First-principles data

| Compound | Space group | Case | Method | Energy of substitution [eV] |
|---|---|---|---|---|
| Pt2S2SeTe | P3m1 | As on the Te site (site 2 of 2), 1/6 substitution | rVV10 | -0.18 |
| CdZnO2 | P-4m2 | Hg substituting for Zn, 1 in 8 | BEEF-vdW | 2.76 |